With HSE06-D3(BJ)//r2SCAN+rVV10, we obtain for the reaction O-SiHCl2* + H → O-SiCl2* + H2 (hydrogen abstraction by a radical; following O-H* + SiHCl3 → O-SiHCl2* + HCl; the grafted Si is bonded to one O of the surface) on α-cristobalite SiO2(101) with 4.9 single silanols per nm² (1.63 nm² cell) a post-reaction slab LUMO (vs. vacuum, any volatile product removed) of -3.70 eV.
With r2SCAN+rVV10, we obtain for the etch step (*Si)2(*SiCl)Si• + CHF3(g) → (*Si)2(*SiCl)SiF + CHF2(g) (the dangling bond taking F from CHF3) on (2×1) Si(100) with one chlorine atom chemisorbed on each atom of the surface dimers (1.18 nm² surface cell) (remark: its k-points omit Γ, so the gap may be too wide) an E_LUMO of the reacted slab (E_vac = 0, any gas product removed) of -4.77 eV.
Calculations on the etch step (*Ge)2(*GeH)GeH + HCl(g) → (*Ge)2(*GeH)GeCl + H2(g) (HCl replacing H) on (2×1) Ge(100) with one hydrogen atom chemisorbed on each atom of the surface dimers (1.28 nm² surface cell) with r2SCAN+rVV10 (remark: its k-points omit Γ, so the gap may be too wide) yield an E_LUMO of the reacted slab (E_vac = 0, any gas product removed) of -3.83 eV.